First-principles data

HSE gives Rb3Cu8S6 (space group #12) (r2SCAN-relaxed structure, b < c < a) an average carrier speed at the Fermi level of 2.86 ×10⁵ m/s.
r2SCAN + SOC predicts that Sr3Ge2N2 (space group #11) (DFT-r2SCAN optimised structure, b_0 < a_0 < c_0) has an average carrier speed at the Fermi level of 5.47 ×10⁵ m/s.
r²SCAN gives Nb2CS MAX phase (space group P63/mmc) (r2SCAN structure) an average carrier speed at the Fermi level of 5.91 ×10⁵ m/s.
GGA-PBEsol predicts that SrRu2P2 (space group #139) (relaxed using the r2SCAN functional) has an average carrier speed at the Fermi level of 5.69 ×10⁵ m/s.